First-principles data

formula	case	functional	remark	Ga 1s XPS binding energy shift (initial-state approximation) referenced to the mean of all Ga sites in the defect-free film [eV]	initial-state ΔBE(Ga 1s) vs. the same atom without the defect [eV]
amorphous InGaZnO4 of low density (5.53 g/cm³)	Ga atom (bonded to 4 O; 2.45 Å from the defect) at interstitial H (charge -1; as H on metal; nearest metals Ga at 1.5 Å, Ga at 2.5 Å, Zn at 2.8 Å, Ga at 3.3 Å and Ga at 3.4 Å)	DFT (r2SCAN)	not checked against measurements; a learned potential made the glass; usually not the lowest form at this charge; includes a lasting rearrangement of the glass; without the cell's charged background, about 0.2 eV higher per unit of positive charge; with the core hole its sign may differ	-0.16	-0.05
am-Ga₂O₃	Ga atom (bonded to 4 O; 3.98 Å from the defect) at an O vacancy (charge +2; the missing O was bonded to 3 Ga; nearest metals Ga at 2.0 Å, Ga at 2.1 Å, Ga at 2.7 Å, Ga at 3.0 Å and Ga at 3.0 Å)	DFT (r2SCAN)	not checked against measurements; a learned potential made the glass; without the cell's charged background, about 0.2 eV higher per unit of positive charge; with the core hole its sign may differ	0.05	0.19